Simulation summary

Compound & Space group & System & Theory & Result \\
\hline
Fe$_{4}$PtPd & No. 216 & Au$_{\mathrm{Fe}}$, doped with 25% gold & PBEsol & lattice constant a 6.942 Å; mean distance from the doped site to its 6 nearest neighbours 2.520 Å; change in volume per atom 13.01 % \\
ScWO4 & Cmmm & - & PBEsol & lowest optical phonon at the zone centre (negative if imaginary) 115.0 cm⁻¹ \\
SrCoNiP$_{2}$ & No. 119 & - & HSE06 & density of states within about 0.4 eV of the Fermi level 0.342 states/eV per atom; spin polarisation near the Fermi level 14.78 %; largest spin moment on one atom 1.448 μB \\
Sc$_{4}$ZrRh & No. 12 & - & r2SCAN & calculated band gap 0.00 eV \\